First-principles data

MACE-MPA-0 (machine-learned potential) predicts that WNbSi4 in P4/mmm has an elastic constant C44 of 156.4 GPa, a Poisson's ratio (Hill average) of 0.236, a longitudinal speed of sound in a polycrystal of 7.715 km/s, a transverse speed of sound in a polycrystal of 4.534 km/s and an elastic Debye temperature of 620.1 K. PET-OMAD-S (machine-learned potential) gives LaScP in I4/mmm an elastic constant C44 of 24.11 GPa, a Poisson's ratio (Hill average) of 0.269, a longitudinal speed of sound in a polycrystal of 4.920 km/s, a transverse speed of sound in a polycrystal of 2.768 km/s and an elastic Debye temperature of 324.6 K. PBE predicts that ordered CdS0.5Se0.5 in R-3m, no. 166 has an elastic constant C44 of 31.78 GPa, a Poisson's ratio (Hill average) of 0.302, a longitudinal speed of sound in a polycrystal of 4.103 km/s, a transverse speed of sound in a polycrystal of 2.187 km/s and an elastic Debye temperature of 259.0 K. PET-OMAD-S (machine-learned potential) predicts that ordered Ga4P2.5Sb0.5Bi in R3m, no. 160 has an elastic constant C44 of 26.04 GPa, a Poisson's ratio (Hill average) of 0.301, a longitudinal speed of sound in a polycrystal of 4.216 km/s, a transverse speed of sound in a polycrystal of 2.248 km/s and an elastic Debye temperature of 260.7 K. PBEsol predicts that Cd2HgSeTe2 in I-4m2 has an elastic constant C44 of 20.72 GPa, a Poisson's ratio (Hill average) of 0.355, a longitudinal speed of sound in a polycrystal of 3.135 km/s, a transverse speed of sound in a polycrystal of 1.484 km/s and an elastic Debye temperature of 156.2 K. GFN1-xTB (tight binding) gives Al6PAs5 in P3m1, no. 156 an elastic constant C44 of 25.53 GPa, a Poisson's ratio (Hill average) of 0.312, a Vickers hardness (empirical estimate) of 4.428 GPa, a longitudinal speed of sound in a polycrystal of 5.437 km/s, a transverse speed of sound in a polycrystal of 2.839 km/s and an elastic Debye temperature of 339.6 K. MACE-MPA-0 (machine-learned potential) predicts that NbVC in P4/nmm, no. 129 has an elastic constant C44 of 122.7 GPa, a Poisson's ratio (Hill average) of 0.275, a longitudinal speed of sound in a polycrystal of 8.200 km/s, a transverse speed of sound in a polycrystal of 4.570 km/s and an elastic Debye temperature of 656.1 K. PET-OMat-S (machine-learned potential) predicts that Mn3Co6Al2Sb in P-3m1 has an elastic constant C44 of 88.62 GPa.